First-principles data

H-terminated diamond(111), with one H on each top C atom, ordered monolayer of the alkene C6H12 (C-H* + R-CH=CH2 → C-CH2CH2R*, R = butyl), surface density 4.56 molecules per nm², 1 in each cell by rev-vdW-DF2 -> number of gauche bonds in the tails 0 per cell, mean number of bonds to the surface 1 per molecule, bond length from the molecule's C to the surface's C 1.59 Å
clean (10$\bar{1}$0) facet of AlN, ordered monolayer of the alcohol C4H10O (R-OH → RO* + H*, R = butyl, H* on a surface anion), surface density 3.24 molecules per nm², 1 in each cell by rev-vdW-DF2 -> number of gauche bonds in the tails 0 per cell, mean number of bonds to the surface 1 per molecule, bond length from the molecule's O to the surface's Al 1.75 Å